DFT results

| Compound | System | Functional | Remark | C 1s core-electron binding energy (CEBE) relative to vacuum after calibration to a single measured line [eV] | C 1s BE shift from C with 4 bonded H neighbors in CH$_{4}$ vapor [eV] | Initial-state term of ΔE$_{B}$(C 1s) relative to C attached to 4 H in CH$_{4}$ gas [eV] | Screening term in ΔE$_{B}$(C 1s) relative to C bound to 4 H in CH$_{4}$(g) [eV] |
|---|---|---|---|---|---|---|---|
| gaseous tris(N,N'-diisopropylformamidinato)yttrium (Y(iPr-fmd)3) | C atom (bonded to H, 2 N and Y; one of 3 alike), isolated molecule | r2SCAN ΔSCF on r2SCAN+rVV10 geometries | its lab check passed, but lacked some of these elements | 291.43 | 0.59 | 2.15 | -1.56 |